{"compound": "CsHgInCl6", "space_group": "P312, No. 149", "method": "PBEsol", "cell volume per atom [Å³ per atom]": 34}
{"compound": "CaZrO3(010)", "space_group": "Cmcm, No. 63", "system": "20.7 Å film", "method": "r2SCAN+D3(BJ)", "calculated VBM–CBM gap [eV]": 2.2}
{"compound": "YSiTe3", "system": "neutral silicon vacancy (VSi) in a sheet, 40-atom cell", "method": "r2SCAN", "electron work function [eV]": 5.9}
{"compound": "SnSb2Te4", "space_group": "R-3m", "system": "Cd substituting for Sb, 1 in 8", "method": "r2SCAN+rVV10", "unit cell dimension a [Å]": 4.309, "lattice constant c [Å]": 41.71, "average distance from the dopant site to its 6 nearest neighbors [Å]": 3.066, "per-atom volume change ΔV/V0 [%]": -1.943}